First-principles data

Calculations on hexagonal CaMgGa [P6̄2m] with r²SCAN yield a density of 3.06 g/cm³. With r²SCAN, we obtain for trigonal MgZr₂Pd₃ [P3̄m1] a density of 8.19 g/cm³. Calculations on glaserite-type K₃YV₂O₈ with r²SCAN yield a density of 3.17 g/cm³. Calculations on SrSn2O3 [Pcca] with r2SCAN+rVV10 (remark: elastically unstable) yield a density of 4.60 g/cm³. Calculations on monoclinic Zn₂Ga₈Al [C2/m] with r²SCAN (remark: elastically unstable) yield a density of 5.81 g/cm³. With r²SCAN, we obtain for Ca8Al2Sn [Immm] a density of 2.36 g/cm³. In experiments on W10O29 (P2/m), the density is 7.16 g/cm³ (β, theoretical (X-ray) density). Calculations on β-tungsten oxide (W₁₀O₂₉) with r2SCAN+U yield a density of 7.08 g/cm³. With r²SCAN, we obtain for monoclinic BaHfGeO₅ [C2/c] (remark: elastically unstable) a density of 6.54 g/cm³. Calculations on trigonal SrGaIrO₆ [P312] with r²SCAN yield a density of 6.02 g/cm³. With r2SCAN+U, we obtain for monoclinic Fe₁₅O₁₆ [C2/m] a density of 5.52 g/cm³. Calculations on CdC10N2H8Br2 [Cmmm] with r2SCAN+rVV10 yield a density of 2.53 g/cm³. With r²SCAN, we obtain for tetragonal Y₂Ti₂Ge₂C [I4/mmm] a density of 5.47 g/cm³. With r²SCAN, we obtain for orthorhombic Y₃ZnN [Pnma] a density of 5.41 g/cm³. With r²SCAN, we obtain for Ni6GeS2 [I4mm] a density of 7.36 g/cm³. With r2SCAN+U, we obtain for trigonal MnRhSbO₆ [P3̄1c] a density of 6.38 g/cm³. With r2SCAN+rVV10, we obtain for orthorhombic NH₄PbI₃ [Pnma] a density of 4.79 g/cm³. With r²SCAN, we obtain for Mg5Zn2Al [P63/mmc] a density of 2.82 g/cm³. With r²SCAN, we obtain for SrAgSbS3 [P21/m] a density of 4.72 g/cm³. With r²SCAN, we obtain for tetragonal zinc tetracyanonickelate [P4₂/mcm] a density of 2.13 g/cm³. Calculations on orthorhombic Ba₂Ga₂O₅ [Imma] with r²SCAN yield a density of 6.31 g/cm³. Calculations on orthorhombic Ba₂VO₄ [Pnma] with r2SCAN+U yield a density of 5.39 g/cm³. Calculations on orthorhombic Co₂Pt [Immm] with r²SCAN yield a density of 13.8 g/cm³. Calculations on rhombohedral Cs₂KIn₃F₁₂ [R3̄m] with r²SCAN yield a density of 4.20 g/cm³. With r2SCAN+rVV10, we obtain for monoclinic Rb₃Np₂PuS₆ [C2/m] a density of 5.67 g/cm³.